DFT results

Sn substituting for P (Sn_P) in ordered AlP0.125As0.75Sb0.125 (No. 25) (1 in 4) was studied in r2SCAN+SOC (remark: doubtful: it includes the strain energy of another functional's geometry), where its energy of substitution equals 2.68 eV.
W substituting for Ti (W_Ti) in TiMo2Si2C5 (No. 160) (1 in 4) was studied in DFT-PBEsol, where its energy of substitution equals 0.99 eV.
Se substituting for P (Se_P) in ordered In0.2Al0.8P0.2As0.8 (No. 8) (1 in 5) was studied in DFT-HSE06 (remark: doubtful: it includes the strain energy of another functional's geometry), where its energy of substitution equals 0.83 eV.
Within DFT-PBEsol, Fe substituting for Pt (Fe_Pt) (11-fold site) in diplatinum silicide (Pt2Si) (No. 157) (1 in 18) is found to have an energy of substitution of 0.83 eV.
Within DFT-HSE06, Se substituting for Cl (Se_Cl) in a sheet of lithium hafnium chloride (Li2HfCl6) (1 in 24) is found to have an energy of substitution of 2.94 eV.
Within DFT-HSE06, Cu substituting for Ag (Cu_Ag) in SrAg2Al3 (No. 191) (1 in 12) is found to have an energy of substitution of 0.00 eV.
Within DFT-PBEsol, Cl substituting for Se in RbAg3Se2 (P-3m1) (1 in 12) is found to have an energy of substitution of 0.73 eV.
Within DFT-PBEsol, P substituting for Te (site 2 of 3) in PtPd3Te8 (C2/m) (1 in 24) is found to have an energy of substitution of 0.65 eV.
Pd substituting for Ir (Pd_Ir) in Y2IrRh (No. 225) (1 in 8) was studied in DFT (LDA) (remark: doubtful: it includes the strain energy of another functional's geometry), where its energy of substitution equals -0.07 eV.
Bi substituting for Sn (Bi_Sn) in La5Ir2Sn (No. 69) (1 in 4) was studied in DFT-HSE06, where its energy of substitution equals -0.45 eV.
Pd substituting for Pt (Pd_Pt) in Ba6PtAs2 (No. 2) (1 in 4) was studied in MACE-MPA-0 (machine-learned potential), where its energy of substitution equals 0.63 eV.
Within MS-B86bl, Ba substituting for Sr (Ba_Sr) in SrPt3P (No. 12) (1 in 6) (remark: doubtful: it includes the strain energy of another functional's geometry) is found to have an energy of substitution of 0.34 eV.
Ge substituting for Ti (next to 10 Pd and 4 Ti) in Ti3Pd5 (P4/mmm) (1 in 12) was studied in DFT-PBEsol, where its energy of substitution equals 0.86 eV.
Si substituting for Ge (Si_Ge) in wurtz-stannite Ag2CdGeS4 (1 in 4) was studied in r2SCAN+D3(BJ)-ATM, where its energy of substitution equals -1.05 eV.
Within OFR2, Fe substituting for W (Fe_W) in ZrNbW4 (No. 216) (1 in 16) (remark: doubtful: it includes the strain energy of another functional's geometry) is found to have an energy of substitution of 0.45 eV.
Within DFT (LDA), Hf substituting for Y (site 2 of 2) in YHBrI (P-6m2) (1 in 8) (remark: doubtful: it includes the strain energy of another functional's geometry) is found to have an energy of substitution of 2.88 eV.
Within DFT-r2SCAN, Sn substituting for Al in Sm3AlC (Pm-3m) (1 in 8) is found to have an energy of substitution of -1.85 eV.
Within BEEF-vdW, Na substituting for Rb in RbTlIn2Cl4 (P2/m) (1 in 4) is found to have an energy of substitution of 0.45 eV.
Within SevenNet-0 (machine-learned potential), Sn substituting for As in BaLaNi2As2 (P-3m1) (1 in 8) is found to have an energy of substitution of 1.29 eV.
Within rVV10, Y substituting for La (Y_La) in La2PbI2 (No. 164) (1 in 14) is found to have an energy of substitution of 0.33 eV.
As substituting for Ge (As_Ge) (9-fold site) in Sc3Pd2Ge4 (No. 12) (1 in 12) was studied in optB86b-vdW (remark: doubtful: it includes the strain energy of another functional's geometry), where its energy of substitution equals -0.24 eV.
Within DFT-PBEsol, vanadium substituting for Mn in tetragonal manganese mononitride (1 in 16) is found to have an energy of substitution of -1.43 eV.
Hg substituting for Al (Hg_Al) (5-fold site) in Ca2Au4AgAl3 (No. 21) (1 in 9) was studied in DFT-r2SCAN, where its energy of substitution equals 0.81 eV.
Mo substituting for Au in Nb3Au2 (I4/mmm) (1 in 10) was studied in optB88-vdW (remark: doubtful: it includes the strain energy of another functional's geometry), where its energy of substitution equals 1.28 eV.
Zn substituting for Au (Zn_Au) in BaAu2Sn (No. 166) (1 in 16) was studied in DFT-HSE06, where its energy of substitution equals 0.40 eV.
Au substituting for Zn (Au_Zn) in ordered Hg0.75Zn0.25S0.5Se0.5 (No. 35) (1 in 4) was studied in DFT-HSE06 (remark: doubtful: it includes the strain energy of another functional's geometry), where its energy of substitution equals 2.74 eV.
Within mBEEF, Li substituting for Ag (Li_Ag) in AgAl7 (No. 225) (1 in 4) (remark: doubtful: it includes the strain energy of another functional's geometry) is found to have an energy of substitution of -0.05 eV.
Al substituting for Ge (Al_Ge) in ZnInGeN3 (No. 4) (1 in 6) was studied in DFT (LDA) (remark: doubtful: it includes the strain energy of another functional's geometry), where its energy of substitution equals -0.57 eV.
Within mBEEF, Re substituting for Y (Re_Y) in Y2BiO2 (No. 139) (1 in 10) (remark: doubtful: it includes the strain energy of another functional's geometry) is found to have an energy of substitution of 9.58 eV.
Zn substituting for In in CaAu2In (P63/mmc) (1 in 8) was studied in DFT-r2SCAN, where its energy of substitution equals 0.27 eV.
Ca substituting for Mg (Ca_Mg) (6-fold site) in Mg2PdO4 (No. 74) (1 in 16) was studied in DFT-r2SCAN (remark: doubtful), where its energy of substitution equals 0.30 eV.
Ta substituting for Ti in Ti4CrGa3 (I4/mmm) (1 in 16) was studied in WC (remark: doubtful: it includes the strain energy of another functional's geometry), where its energy of substitution equals 0.78 eV.